{"formula": "Ta", "sg": "Im-3m", "case": "Mo on Ta's site", "xc": "r2SCAN", "remark": "the same calculation in PBEsol missed its lab check", "diagonal component of the isotropic elastic dipole tensor, P11 = P22 = P33 (positive for lattice expansion) [eV]": -3.4}
{"formula": "hydrogenated amorphous silicon carbonitride (SiCN:H) with 21% H (modelled as Si46N32C26H28)", "case": "one Ar atom, at one cell's bottleneck, in a ring of 9 Si, 4 C and 5 N atoms, centred 1.34 Å from the nearest atom of the undisturbed glass, closest contact Ar to H 2.05 Å", "xc": "r2SCAN+rVV10", "remark": "the glass is a bond-switching model", "length of the jump through the saddle point [Å]": 6.0, "largest net atomic displacement in the glass network on barrier crossing [Å]": 0.4, "Em of that single hop from its higher-energy site (coarser settings) [eV]": 1.78, "single-hop migration barrier from the deeper site (coarser settings) [eV]": 2.58}